{"formula": "SrCa2Ti2O7", "sg": "Cmc21", "xc": "HSE06 hybrid DFT", "magnetic moment [μB/atom]": 0.00}
{"formula": "AgCrO4", "sg": "P-1", "xc": "r2SCAN+U", "density [g/cm³]": 4.39, "energy above competing phases [meV/atom]": 41}
{"formula": "monoclinic CoAs2", "xc": "r2SCAN meta-GGA", "lattice thermal conductivity in its best direction at 300 K by the Boltzmann equation in r2SCAN [W/(m K)]": 31.00}
{"formula": "HfNbC2", "sg": "R-3m", "xc": "the bands' velocities (r2SCAN, with PBEsol's spin-orbit correction)", "plasma energy in r2SCAN, with any correction for spin-orbit coupling [eV]": 5.83}
{"formula": "Pr2Ti2O7", "sg": "P21", "xc": "Boltzmann equation in r2SCAN", "share of the lattice thermal conductivity that is tunnelling between modes at 300 K by the Boltzmann equation in r2SCAN [%]": 29.37, "ratio of the best direction's lattice thermal conductivity to the worst's at 300 K by the Boltzmann equation in r2SCAN": 1.94, "lattice thermal conductivity in r2SCAN at 300 K in the worst direction [W/(m K)]": 1.66, "mean width of the phonons, as a share of their frequency, at 300 K by the Boltzmann equation in r2SCAN [%]": 2.91, "mean lattice thermal conductivity at 300 K by the Boltzmann equation in r2SCAN [W/(m K)]": 2.62}
{"formula": "Nb8Fe", "sg": "I4/mmm", "xc": "r2SCAN meta-GGA", "shear modulus [GPa]": 33, "Young's modulus [GPa]": 93}
{"formula": "PbTeO3", "sg": "P41", "xc": "HSE06 hybrid DFT", "calculated least direct gap [eV]": 4.13}
{"formula": "Ag2CdSiTe3S", "sg": "Cm", "xc": "HSE06 with independent particles", "electronic permittivity by independent particles on HSE06's bands": 7.34, "absorption coefficient at 248 nm on HSE06's bands [per μm]": 88.67}